Simulation summary

Hf3Si7 in Cmcm, No. 63; r²SCAN; area-averaged γ of the equilibrium crystal shape (ECS): 1.47 J m⁻²; relative area of the most exposed facet family in the Wulff construction: 27 %; equilibrium crystal shape (ECS) flatness: 1.18; degree of elongation of the equilibrium particle shape: 1.08; Wulff shape sphericity Ψ: 0.92; formation energy ΔEf for a 5 nm crystallite: -0.269 eV per atom
TlCu3Se2 in C2/m, element: Cu, temperature: 600, vacancies: 0; PET-MAD corrected by r²SCAN, by classical dynamics; logarithm of the copper tracer diffusion coefficient D* (or its upper limit) in the pristine crystal at 600 K: -6.50 log₁₀ of cm²/s; log₁₀ σ_Cu (ionic, 600 K, perfect crystal, MD with DFT-corrected potential, value or upper limit): -1.33 S/cm
Na3TaO4 in P2/c; r²SCAN; magnetic moment: 0.00 μ_B/atom
Pt3P2 in Pccn, No. 56; r²SCAN; mean atomic volume: 16.2 Å3/atom